When an Au–In defect pair (AuSi–InSi) in diamond cubic silicon (Fd-3m) (charge -1, spin 1/2, about Cs symmetry, nucleus: Si with 4 Si at 2.32 to 2.36 Å, 4.7 Å from the atom with the most spin, mean of 2 alike) is calculated with PBEsol on HSE06 geometries, the net unpaired spin inside the atomic Voronoi polyhedron is 0.016 electrons.
We ran HSE06 on C on Si's site next to P on Si's site in 4H-SiC (P63mc) (in its lowest form at each charge) (remark: not checked against measurements) and found that its defect level E(+1/-1) − Ev, hydrostatic strain with ΔV/V₀ = -1.5% is 3.028 eV, its defect level E(+1/-1) − Ev, hydrostatic strain with ΔV/V₀ = +1.5% is 2.906 eV, its Fermi level above EV at which the stable charge state changes between +1 and -1, with +2% biaxial strain in the (001) plane is 2.639 eV, its Fermi level above EV at which the stable charge state changes between +1 and -1, for the lowest-energy defect orientation at -1% strain under uniaxial stress along [100] is 2.888 eV and its Fermi level above EV at which the stable charge state changes between +1 and -1, for the lowest-energy defect orientation at +1% strain under uniaxial stress along [100] is 2.849 eV.
We ran RPBE//rev-vdW-DF2 on the reaction Zr(N(CH3)2)(Cp)* → Zr(Cp)* + N(CH3)2* on Al-terminated D023-ZrAl3(110) (remark: the barrier may be too low, as DFT didn't follow the whole path) and found that its forward activation barrier from the adsorbed reactant is 0.81 eV.
When a free-standing (101) film of 6 cation layers cut from tetragonal (P42/nmc) ZrO2 (indexed on a 3.6 × 3.6 × 5.2 Å cell, bare, doped with 1 Y for Zr and 1 interstitial H per 45 Å² cell, dopants in the middle layers) is calculated with LDA on r2SCAN+rVV10 geometries (remark: not checked against measurements; the doped film is only metastable), the solution energy, taking up bixbyite Y2O3 and H2O and giving off monoclinic ZrO2 is 0.054 eV per Y and the magnitude of the doping-induced change in the vacuum-level step is 0.30 eV.
We ran r2SCAN+rVV10 on r2SCAN geometries on one impact of a neutral 25 eV Ar atom on initially bare W(110), after adding 7.1 Cl per nm² (incident along the normal, aimed at a point 0.1 Å from the highest atom, which is Cl, on a line that passes 0.08 Å from Cl 1.9 Å above the top and 1.30 Å from W 0.1 Å below the top, slab at 0 K) (remark: not checked against measurements; one trajectory, not a mean; too near zero to tell its sign) and found that its ΔE from the pre-impact slab and free projectile to the relaxed slab and everything that left it, at rest is 0.11 eV.
We ran rev-vdW-DF2 on an ordered monolayer of the thiol C6H5F9S (R-SH → RS* + ½ H2, R = 1H,1H,2H,2H-perfluorohexyl) on bare (111)-oriented aluminum surface (molecular coverage 2.42 nm⁻², 1 per periodic cell) (remark: this kind of calculation missed its lab check) and found that its ML thickness (top atom of uncoated substrate to top atom of film, leaving out H) is 7.7 Å.
We ran HSE06 ΔSCF on r2SCAN+rVV10 geometries on a C atom (bonded to 3 H and Si; one of 3 alike) of intact adsorbed SiMe3(NMe2) on bare monoclinic ZrO2(-111) (coverage 0.75 per nm²) (remark: not checked against measurements) and found that its ΔBE(C 1s) vs. C bonded to 3 H and 1 Si in Me3SiNMe2(g) is 0.17 eV.
We ran rev-vdW-DF2 on conversion of the ring species cyclo[CH2CH2CH2CH2CH2CH2CH2CH]* to cyclo[CH2CH2CH2CH2CH2CH2CHCH]* with release of H* onto Rh(100) and found that its breaking C-H bond distance at the TS is 1.43 Å, its magnitude of the imaginary frequency at the transition state in the rigid-slab approximation is 426 1/cm, its net charge on the adsorbate at the saddle point (Bader partitioning) is 0.01 e and its ZPE(TS) − ZPE(reactant state) is -0.07 eV.